We ran PBE on Ta3S2O2 [Pm, No. 6] and found that its mean distance from Ta to its nearest neighbour is 2.159 Å.
When MgTa2O6 [Amm2] is calculated with PBEsol (remark: doubtful), the mean distance from Ta to its nearest neighbour is 1.768 Å.